formula; case; method; ¹¹B Fermi contact term A_iso [MHz]; b(¹¹B) (A∥ = a + 2b) [MHz]; ¹¹B quadrupolar coupling constant C_Q [MHz]; net unpaired spin inside the atomic Voronoi polyhedron [electrons]
c-boron nitride; vacancy–C defect pair (Vac_N–C_N), charge -1, spin 1/2, about Cs symmetry, nucleus: B with 3 N at 1.53 to 1.64 Å, 2.62 Å from the atom with the most spin, mean of 2 alike; PBEsol on HSE06 geometries; 107; 11.8; -0.65; 0.167